{"formula": "S diffusing outward at the Ru(10-11) surface", "case": "S coverage 1.5 nm⁻², outward, lowest-energy site at 2.15–4.3 Å depth → lowest-energy surface site", "xc": "rev-vdW-DF2", "remark": "not checked against measurements; a host atom moved far off its site; the saddle leads to a state with a displaced host atom", "zero-point-exclusive overall barrier height [eV]": 0.41, "ZPE correction to the activation energy [eV]": -0.02, "attempt frequency at 300 °C [s⁻¹]": 7.1e+12}
{"formula": "outward diffusive transport of nitrogen at the stepped (211)-oriented Ir surface", "case": "N coverage 5.5 nm⁻² (4 per cell), least strongly bound atom, lowest-energy site at depth 2.15–4.3 Å → lowest-energy subsurface site at depth ≤ 2.15 Å, others stay on the surface", "xc": "rev-vdW-DF2", "remark": "not checked against measurements", "zero-point-exclusive overall barrier height [eV]": 1.64, "ZPE correction to the activation energy [eV]": -0.04, "attempt frequency at 300 °C [s⁻¹]": 9.6e+12}
{"formula": "α-cristobalite SiO2(101) at a single-silanol coverage of 4.9 groups/nm²", "case": "etch step (*O)SiF3 + HCl(g) + NH3(g) → *OH + NH3(g) + SiClF3(g) (HCl breaking the last Si-O back bond, with NH3 as the proton's relay; once the site has reacted with 2 HF), periodic slab with a lateral area of 1.63 nm²", "xc": "HSE06-D3(BJ)//r2SCAN+rVV10", "remark": "r2SCAN+rVV10 missed its lab check on barriers; a better way to the gas may need less; a higher saddle may lie on the way; a proton is already shared or passed in the adsorbed state; the saddle covers only a later part of the step", "overall activation energy (maximum energy rise from any state to any later state, desorption included) [eV]": 2.54}
{"formula": "GaN(0001) with 0.75 ML F (relative to top-layer Ga)", "case": "ligand transfer F* + Si(CH3)4 → CH3* + SiF(CH3)3, which hands CH3 to a top Ga atom (originally bonded to 3 N and 3 F), lateral cell area of 1.40 nm²", "xc": "ωB97M-V//r2SCAN+rVV10", "remark": "r2SCAN+rVV10 missed its lab check on barriers; a higher saddle may lie on the way; a more strongly bound state lies off this path; other bonds change too; the polar slab has an unscreened field", "overall energy barrier, desorption included (largest energy rise from any state to any later state) [eV]": 0.92}
{"formula": "outward diffusive transport of N at the mixed Al–Ir termination of IrAl(110)", "case": "least tightly bound of 3 adsorbed N per cell (5.9 per nm²), returning to its most stable surface site from its most stable site up to 2.15 Å below, with the others kept on the surface", "xc": "BEEF-vdW on rescaled rev-vdW-DF2 geometries", "remark": "not checked against measurements; the layer reconstructs the surface, and other reconstructions may be lower; a lower route may have been missed; the saddle leads to a state with another adatom moved", "zero-point-exclusive overall barrier height [eV]": 0.66}
{"formula": "inward boron diffusion at ScSi(010) (Sc-terminated)", "case": "cell axes ordered c < a < b, 1.7 B/nm², inward from its most stable site on the surface to its most stable site up to 2.15 Å deep", "xc": "rev-vdW-DF2", "remark": "not checked against measurements", "zero-point-exclusive overall barrier height [eV]": 0.53, "ZPE correction to the activation energy [eV]": 0.02, "attempt frequency at 300 °C [s⁻¹]": 2.3e+12}
{"formula": "bixbyite In2O3(111) with a bridging hydroxyl coverage of 3.4 OH/nm²", "case": "reaction O-H* + Ta(NMe2)5 → O-Ta(NMe2)4* + HNMe2 (first ligand exchange), 1.78 nm² slab cell", "xc": "rev-vdW-DF2//r2SCAN+rVV10", "remark": "r2SCAN+rVV10 missed its lab check on barriers; a barrierless path may exist; charge probably enters the slab's conduction band, so it's sensitive to the k-mesh and method; the path ends above the lowest product, and the step's own rise may be far lower", "overall activation energy, largest rise from any state to a later one, with desorption included [eV]": 0.56}
{"formula": "inward diffusion of F at the Si/Ti-terminated Ti5Si3(0001) surface", "case": "the most weakly bound atom of an adsorbed layer of 4.2 F atoms/nm² (2 per cell), with the others left on the surface, from its most stable site on the surface to that up to 2.15 Å deep", "xc": "RPBE on rescaled rev-vdW-DF2 geometries", "remark": "not checked against measurements; the saddle leads to a state with another adatom moved", "zero-point-exclusive overall barrier height [eV]": 1.66}
{"formula": "β-Si3N4(0001) with 6.0 NH2 and 6.0 NH per nm²", "case": "reaction N-H* + Ni(iPr-amd)2 → N-Ni(iPr-amd)* + HiPr-amd (first ligand exchange; iPr-amd = N,N'-diisopropylacetamidinato), 1.50 nm² cell", "xc": "HSE06-D3(BJ)//r2SCAN+rVV10", "remark": "r2SCAN+rVV10 missed its lab check on barriers; a higher saddle may lie on the way; a spin crossing wasn't calculated; the path ends above the lowest product, and the step's own rise may be far lower", "overall activation energy, largest rise from any state to a later one, with desorption included [eV]": 1.65}
{"formula": "outward diffusion of B at the Si-terminated C49-TiSi2(021) surface", "case": "axes a < c < b, 1.2 B atoms/nm², from its most stable site 2.37 to 4.73 Å deep to that up to 2.37 Å deep", "xc": "BEEF-vdW on rescaled rev-vdW-DF2 geometries", "remark": "not checked against measurements; the real surface would probably be partly covered by its own adatoms; a host atom moved far off its site; the saddle leads to a state with a displaced host atom", "zero-point-exclusive overall barrier height [eV]": 1.20}
{"formula": "(2×1)-reconstructed Si(100) surface with each dimer atom capped by a single H", "case": "etch step (*Si)2(*SiH)Si• + FNO(g) → (*Si)2(*SiH)SiF + NO(g) (the dangling bond taking F from FNO), periodic slab with a lateral area of 1.18 nm²", "xc": "RPBE//r2SCAN+rVV10", "remark": "r2SCAN+rVV10 missed its lab check on barriers; no saddle was found; other bonds change too; semilocal DFT tends to lower or remove radicals' barriers", "overall activation energy (maximum energy rise from any state to any later state, desorption included) [eV]": 0.89}
{"formula": "N migration (outward) at RuAl(100) (Al termination)", "case": "N coverage 5.6 nm⁻² (4 per cell), least strongly bound atom, lowest-energy site at depth 2.15–4.3 Å → lowest-energy subsurface site at depth ≤ 2.15 Å, others stay on the surface", "xc": "r2SCAN+rVV10 on rescaled rev-vdW-DF2 geometries", "remark": "not checked against measurements", "zero-point-exclusive overall barrier height [eV]": 2.01}
{"formula": "bare (1-102) surface of α-Al2O3", "case": "etch step (*Cl)2(*O)2AlCl → the surface without it + AlCl3(g) (AlCl3 leaving; once the site has reacted with 3 HCl), periodic slab with a lateral area of 1.22 nm²", "xc": "r2SCAN+rVV10", "remark": "not checked against measurements; a lower path may exist; other bonds change too; the products lie above the transition state; the saddle covers only part of the step", "overall activation energy (maximum energy rise from any state to any later state, desorption included) [eV]": 2.98}
{"formula": "N migration (outward) at Al3Ti(110) (Al termination)", "case": "N coverage 5.7 nm⁻² (4 per cell), least strongly bound atom, lowest-energy site at depth 2.15–5 Å → lowest-energy subsurface site at depth ≤ 2.15 Å, others stay on the surface", "xc": "rev-vdW-DF2", "remark": "not checked against measurements; a lower route may have been missed", "zero-point-exclusive overall barrier height [eV]": 0.87, "ZPE correction to the activation energy [eV]": -0.02, "attempt frequency at 300 °C [s⁻¹]": 6.4e+12}
{"formula": "bare amorphous HfO2", "case": "etch step *OH + *OH → *O + H2O(g) (H2O forming from OH and a neighbouring OH; once the site has reacted with 2 HBr), 1.19 nm² cell", "xc": "RPBE//r2SCAN+rVV10", "remark": "not checked against measurements; a higher saddle may lie on the way; one patch of a glass that a learned potential made; the initial surface may have a lower form", "overall energy barrier, desorption included (largest energy rise from any state to any later state) [eV]": 1.27}
{"formula": "amorphous GaF3", "case": "ligand transfer F* + SiHCl(CH3)2 → Cl* + SiHF(CH3)2, which hands Cl to a top Ga atom (originally bonded to 5 F), 1.39 nm² cell", "xc": "HSE06-D3(BJ)//r2SCAN+rVV10", "remark": "r2SCAN+rVV10 missed its lab check on barriers; a more strongly bound state lies off this path; one site of one small amorphous model", "overall energy barrier, desorption included (largest energy rise from any state to any later state) [eV]": 0.49}
{"formula": "bare RuO2(110)", "case": "etch step *Ru + *OH + HBr(g) → *Ru-Br + H2O(g) (HBr turning OH into H2O; once the site has reacted with 1 HBr), 1.18 nm² cell", "xc": "r2SCAN+rVV10", "remark": "not checked against measurements; a better way to the gas may need less; no saddle was found; r2SCAN+rVV10's magnetism here may be an artefact", "overall energy barrier, desorption included (largest energy rise from any state to any later state) [eV]": 2.42}
{"formula": "F migration (outward) at PtSi(011) (Si termination)", "case": "with b < a < c, 5.1 F/nm² adsorbed layer (4 per cell), its most weakly bound atom going from the lowest-energy site at depths up to 2.37 Å to the lowest-energy site on the surface, the rest of the layer staying on the surface", "xc": "BEEF-vdW on rescaled rev-vdW-DF2 geometries", "remark": "not checked against measurements; the saddle leads to a state with a displaced host atom", "zero-point-exclusive overall barrier height [eV]": 1.20}
{"formula": "NiCl2 (10-14) surface", "case": "ligand transfer Cl* + HBr → Br* + HCl, which hands Br to a top Ni atom (originally bonded to 5 Cl), lateral cell area of 1.44 nm²", "xc": "HSE06-D3(BJ)//r2SCAN+rVV10", "remark": "r2SCAN+rVV10 missed its lab check on barriers; includes a rearrangement after desorption; the saddle may be that of another motion", "overall energy barrier, desorption included (largest energy rise from any state to any later state) [eV]": 1.34}
{"formula": "AlN(0001) with 0.75 ML F (relative to top-layer Al)", "case": "ligand transfer F* + BCl3 → Cl* + BFCl2, which hands Cl to a top Al atom (originally bonded to 3 N and 3 F), lateral cell area of 1.33 nm²", "xc": "rev-vdW-DF2//r2SCAN+rVV10", "remark": "r2SCAN+rVV10 missed its lab check on barriers; a higher saddle may lie on the way; a more strongly bound state lies off this path; the polar slab has an unscreened field", "overall energy barrier, desorption included (largest energy rise from any state to any later state) [eV]": 1.41}
{"formula": "HfF4 (100) surface", "case": "ligand transfer F* + SiBr4 → Br* + SiFBr3, which hands Br to a top Hf atom (originally bonded to 6 F), lateral cell area of 1.52 nm²", "xc": "rev-vdW-DF2//r2SCAN+rVV10", "remark": "r2SCAN+rVV10 missed its lab check on barriers; a more strongly bound state lies off this path; the product has a lower form", "overall energy barrier, desorption included (largest energy rise from any state to any later state) [eV]": 0.87}
{"formula": "H-covered InN(0001)", "case": "reaction H(g) + H* → H2(g) (abstraction by a radical) at a surface In atom, H on three top atoms in four, 1.30 nm² cell", "xc": "r2SCAN+rVV10", "remark": "this method missed its lab check on barriers; its electronic state is in doubt; no saddle was found", "overall activation energy, largest rise from any state to a later one, with desorption included [eV]": 0.16}
{"formula": "CaF2 (111) surface", "case": "ligand transfer F* + Hhfac → hfac* + HF, which hands hfac to a top Ca atom (originally bonded to 7 F), lateral cell area of 1.52 nm²", "xc": "HSE06-D3(BJ)//r2SCAN+rVV10", "remark": "r2SCAN+rVV10 missed its lab check on barriers; a higher saddle may lie on the way; a lower path may exist; no saddle was found", "overall energy barrier, desorption included (largest energy rise from any state to any later state) [eV]": 0.91}
{"formula": "Ta(110) at a terrace loading of 0.8 Cl/nm²", "case": "etch step *TaO + *Cl → TaOCl(g) (the Ta is an adatom, and takes Cl from the terrace), lateral cell area of 1.23 nm²", "xc": "RPBE//r2SCAN+rVV10", "remark": "not checked against measurements; its electronic state is in doubt; the open-shell product is less sure", "overall energy barrier, desorption included (largest energy rise from any state to any later state) [eV]": 4.57}
{"formula": "P in-diffusion at the Mo/Si-terminated tetragonal MoSi2(110) surface", "case": "1.9 P per nm², inward diffusion, most stable site on the surface to most stable site at 2.15–4.3 Å depth", "xc": "RPBE on rescaled rev-vdW-DF2 geometries", "remark": "not checked against measurements; a lower route may have been missed; the saddle leads to a state with a displaced host atom", "zero-point-exclusive overall barrier height [eV]": 6.86}
{"formula": "mono-F-terminated Ge(100)-(2×1) (one F bonded to each dimer atom)", "case": "etch step (*Ge)GeF3 + Br(g) → *Ge• + GeBrF3(g) (Br• breaking the last Ge-Ge back bond; once the site has reacted with 2 F2), lateral cell area of 1.28 nm²", "xc": "rev-vdW-DF2//r2SCAN+rVV10", "remark": "r2SCAN+rVV10 missed its lab check on barriers; a barrierless path may exist; any barrier to the etchant's arrival is left out; other bonds change too; semilocal DFT tends to lower or remove radicals' barriers; the saddle covers only a later part of the step", "overall energy barrier, desorption included (largest energy rise from any state to any later state) [eV]": 0.52}
{"formula": "inward F diffusion at Pd(111)", "case": "1.7 F per nm², inward diffusion, most stable site on the surface to most stable site at 2.15–4.3 Å depth", "xc": "RPBE on rescaled rev-vdW-DF2 geometries", "remark": "not checked against measurements; the saddle leads to a state with a displaced host atom", "zero-point-exclusive overall barrier height [eV]": 3.14}
{"formula": "hydrogen in-diffusion at the Ni-terminated δ-Ni2Si(100) surface", "case": "with b < a < c, the weakest-bound member of an adsorbed layer of H at 9.6 atoms/nm² (5 per cell), the others staying on the surface, from the most stable surface site into the most stable site in the first 2.15 Å beneath the surface", "xc": "r2SCAN+rVV10 on rescaled rev-vdW-DF2 geometries", "remark": "not checked against measurements; metastable, as a structure with two adatoms bonded lies lower", "zero-point-exclusive overall barrier height [eV]": 1.33}
{"formula": "amorphous AlOF (a-AlOF)", "case": "ligand transfer F* + AlCl(CH3)2 → Cl* + AlF(CH3)2, which hands Cl to a top Al atom (originally bonded to 4 F and 2 O), lateral cell area of 1.39 nm²", "xc": "r2SCAN+rVV10", "remark": "this method missed its lab check on barriers; a higher saddle may lie on the way; a lower path may exist; a more strongly bound state lies off this path; one site of one small amorphous model; the barrier may be largely the molecule's release from another site; the starting site has a lower form", "overall energy barrier, desorption included (largest energy rise from any state to any later state) [eV]": 2.23}
{"formula": "InF3 (01-12) surface", "case": "ligand transfer F* + GeCl4 → Cl* + GeFCl3, which hands Cl to a top In atom (originally bonded to 6 F), lateral cell area of 1.17 nm²", "xc": "r2SCAN+rVV10", "remark": "this method missed its lab check on barriers; a more strongly bound state lies off this path", "overall energy barrier, desorption included (largest energy rise from any state to any later state) [eV]": 0.36}
{"formula": "H migration (outward) at ZrSi2(021) (Si termination)", "case": "axes c < a < b, the most weakly bound atom of an adsorbed layer of 9.8 H atoms/nm² (6 per cell), with the others left on the surface, from its most stable site up to 2.58 Å deep to that on the surface", "xc": "BEEF-vdW on rescaled rev-vdW-DF2 geometries", "remark": "not checked against measurements", "zero-point-exclusive overall barrier height [eV]": 0.21}
{"formula": "H diffusing outward at the Mo(111) surface", "case": "θ_H = 1.9 nm⁻², IS: lowest subsurface minimum at depth ≤ 2.15 Å, FS: lowest on-surface minimum", "xc": "RPBE on rescaled rev-vdW-DF2 geometries", "remark": "the same calculation in rev-vdW-DF2 missed its lab check; run without spin, though it may be magnetic", "zero-point-exclusive overall barrier height [eV]": 0.38}